* WCo(11-20) surface (R-3m), d$_{slab}$ = 6.7 Å: CHGNet 0.3.0 (machine-learned potential) surface energy per unit area 2.17 J/m^2